Computed values

Mg2CuInS4 [I-42m], (100) surface, 8.4 Å film / HSE06 / theoretical E_gap: 2.34 eV
(1 0 0) monoclinic AlVO₃ surface [P2₁/m], 9.8 Å thick film / PBEsol (remark: not the ground state) / E_vac − E_F: 4.60 eV
tetragonal Sn₄AgIr₃Sr₂ [P4̄m2], neutral antisite Ag on the Sn sublattice (site 1 of 3), 30-atom supercell / r²SCAN / density of states N(E) averaged over approximately E_F ± 0.4 eV: 0.569 states/eV per atom
BeZn2SSe2 [Imm2] / PBEsol / volume: 19.4 Å^3/atom
LiNbO3-type magnesium metatitanate, Ge at the Mg position, 1 of 8 replaced / r²SCAN / energy of substitution: 5.31 eV
tetragonal RuZrLa₂As₂O₂ [P4̄m2] / PBEsol / density of states N(E) averaged over approximately E_F ± 0.4 eV: 0.280 states/eV per atom
H6Cu3NiO6Cl2 [R-3m], neutral H interstitial, 36-atom cell, from the pure elements / r²SCAN (remark: doubtful) / defect formation energy: 0.25 eV
monoclinic Sn₃GeSi₂ [Cm] / r2SCAN+SOC / density of states N(E) averaged over approximately E_F ± 0.4 eV: 0.057 states/eV per atom
orthorhombic V₅Si [Cmmm] / r²SCAN / density of states N(E) averaged over approximately E_F ± 0.4 eV: 0.960 states/eV per atom
hexagonal BiInNi₃ [P6̄m2] / PBEsol / bulk modulus: 128 GPa
monoclinic TaCaSr₂O₆ [P2₁/c], La at the Ca position, 1 of 4 replaced / PBEsol / density of states N(E) averaged over approximately E_F ± 0.4 eV: 0.883 states/eV per atom
rhombohedral AlIn₃As₄ [R3̄m], Pb at the In position (site 2 of 2), 1 of 12 replaced / LDA (remark: doubtful: it includes the strain energy of another functional's geometry) / energy of substitution: 0.34 eV
Ba5Bi2OTe [P4/mmm], I substituting for Te, 1 in 4 / r²SCAN (remark: doubtful) / energy of substitution: 0.62 eV
(101̄1) trigonal Ga₆Hf₁₀C surface [P3̄1m], 8.7 Å thick film / HSE06 (remark: doubtful: it includes the strain energy of another functional's geometry) / surface energy γ: 2.08 J/m^2
Zr3TaSe8, P substituting for Se (site 4 of 4) in a sheet, 6.25% P / r²SCAN / vertical height h between the lowest and highest atoms: 3.227 Å / mean distance between the dopant and its 3 nearest neighbours: 2.522 Å / relative change in area per atom: 0.856 %
NiRh2S4 [I41/amd], Bi substituting for Ni, 1 in 4 / LDA / density of states N(E) averaged over approximately E_F ± 0.4 eV: 0.511 states/eV per atom
(0 1 0) monoclinic PdCsBr₃ surface [C2/m], 10.7 Å thick film / PBEsol / electron affinity: 4.65 eV
orthorhombic Ir₃B₂ [Fdd2], neutral He interstitial, supercell of 30 atoms, under iridium-rich conditions / PET-OMat-S (machine-learned potential) / defect formation energy: 3.26 eV
(112̄0) trigonal In₆MgCa₂ surface [P3̄m1], 9.6 Å thick film / HSE12s / theoretical E_gap: 0.00 eV
Te₂As₂Se, neutral As-site vacancy in a sheet, 60-atom supercell / r²SCAN (remark: doubtful: the cells may differ in a second way, such as a distortion that only some of them made, so their differences needn't come from the stated change) / E_vac − E_F: 5.12 eV
trigonal GaTeSiAs [P3m1], two-dimensional crystal, 4-layer stack / GAM (remark: doubtful) / ionization potential: 5.15 eV
(0 1 0) orthorhombic Ru₂Cr surface [Pnma], 6.0 Å thick film / vdW-DF2 (remark: doubtful) / density of states N(E) averaged over approximately E_F ± 0.2 eV: 1.196 states/eV per atom / spin polarization near the Fermi level: 3.99 % / maximum site-projected spin moment: 2.246 μB
epsilon-tantalum mononitride [P6̄2m] / PBEsol / density of states N(E) averaged over approximately E_F ± 0.2 eV: 0.098 states/eV per atom
(101̄0) hexagonal Al₃RhIr₂Hf₃ surface [P6̄2m], 12.4 Å thick film / HSE06 (remark: doubtful: it includes the strain energy of another functional's geometry) / surface energy γ: 2.41 J/m^2
RhSn2, (101) film, about 11 Å thick, with Ga for the outermost Sn / HSE06 / theoretical E_gap: 0.00 eV
ZnO [P3m1], Ag substituting for Zn (site 6 of 6), 5.56% Ag / r²SCAN / length of lattice vector a: 3.245 Å / c: 15.77 Å / mean distance between the dopant and its 4 nearest neighbours: 2.216 Å / ΔV/V (per-atom volumes): 1.549 %
orthorhombic Co₂MgO₃ [Immm] / r²SCAN (remark: not the ground state) / maximum site-projected spin moment: 2.647 μB / density of states N(E) averaged over approximately E_F ± 0.4 eV: 0.654 states/eV per atom
K4Ca4As3P [I4mm] / r2SCANh / theoretical E_gap: 2.38 eV
Ca2AgCu2 [C2/c], (010) surface, 8.4 Å film / LDA / theoretical E_gap: 0.00 eV
Nb2Co3Cu [Ama2] / HSE12s / magnetization M: 1.20 μB/atom
orthorhombic Rh₅Cr [Cmmm] / r²SCAN / volume: 13.6 Å^3/atom
monoclinic MoW₃Ge₂Si₆ [C2/m], As at the Si position (next to 3 Mo, 5 Si and 2 W), 1 of 18 replaced / OFR2 (remark: doubtful: it includes the strain energy of another functional's geometry) / energy of substitution: 1.02 eV